First-principles data

VIrSi (F-43m); r²SCAN; energy spacing of the two uppermost valence bands: 0.00 eV
SrBOF3 (P21/c); r²SCAN; conduction-band effective mass: 0.57 m₀
Tl2TbBiS4 (P2/m); r²SCAN+rVV10 shifted to the HSE06 gap; n(589 nm) at 13° from the a axis: 3.48; refractive index for 589 nm light polarised parallel to the b-axis: 3.59; n at 589 nm along the indicatrix axis 31° from the crystallographic c axis: 3.70
Ta4VW3 (Pmmm); r²SCAN; Ta 5d contribution to N(E_F) in states per eV per Ta atom: 0.55; V 3d contribution to N(E_F) in states per eV per V atom: 1.09; W 5d contribution to N(E_F) in states per eV per W atom: 0.61
ScCuAs2 (P4/nmm); r²SCAN; shear modulus G: 52.4 GPa; modulus of elasticity: 134 GPa; lateral contraction ratio ν: 0.28; mass density: 6.35 g/cm3; modulus of hydrostatic compression: 102 GPa; universal anisotropy: 0.13
MnGaGe (I4/mmm); r²SCAN; Ga quadrupolar coupling magnitude: 25.6 MHz; highest zero-field quadrupole resonance frequency of the Ga nuclei: 12.8 MHz; germanium electric field gradient (V_zz): -6.62 ×10²¹ V/m²; Ge quadrupolar asymmetry parameter η_Q: 0.00; Ge quadrupolar coupling magnitude: 31.4 MHz; highest zero-field quadrupole resonance frequency of the Ge nuclei: 5.23 MHz
Na3Sc2TiS6 (C2/m); r²SCAN shifted to the HSE06 gap; refractive index at 589 nm approximately along c*: 2.33; index of refraction at 41° to the b-axis for a wavelength of 589 nm: 2.61; n(589 nm) at 42° from the a axis: 2.64
RbCeTeCl2 (Cmcm); r²SCAN+rVV10; effective electron mass in the a direction: 0.39 m₀; electron effective mass along the c axis: 0.40 m₀
SrCu4Ga6 (P-6m2); r²SCAN; CIELAB lightness: 87; a*: 1; CIELAB b*: 0.00; C* (CIELAB color): 1
PtCrGeO6 (P42nm); r²SCAN; magnetic moment: 0.22 μB/atom
Na2Zn3SnP4 (Cm); r²SCAN shifted to the HSE06 gap; refractive index n at 589 nm for polarisation normal to (100): 3.17; refractive index for 589 nm light polarised parallel to the b-axis: 3.28; refractive index along the c axis at 589 nm: 3.43
Sc2Rh3Sn (P-3m1); r²SCAN; reflectance (λ = 450 nm): 35 %; reflectance (λ = 550 nm): 43 %; reflectance (λ = 633 nm): 47 %; reflectance (λ = 650 nm): 47 %
NiSnSe (Pca21); r²SCAN; selenium electric field gradient (V_zz): 2.35 ×10²¹ V/m²; Se quadrupolar asymmetry parameter η_Q: 0.29
Ac2GeI2 (P-3m1); r²SCAN+rVV10; in-plane electron effective mass m*_ab: 0.31 m₀; electron effective mass along the c axis: 1.1 m₀
Mg5FeRh6 (Immm); r²SCAN; mean Bader atomic volume of magnesium: 5.1 Å^3; mean Bader atomic volume of iron: 11.0 Å^3; mean Bader atomic volume of rhodium: 22.8 Å^3
Ca6Ga2NF (Fm-3m); r²SCAN; plasma frequency: 3.47 eV; root-mean-square Fermi velocity: 3.88 ×10⁵ m/s; electrical resistivity times electron MFP: 19.1 ×10⁻¹⁶ Ω m²; transport spin polarization P_t: -17 %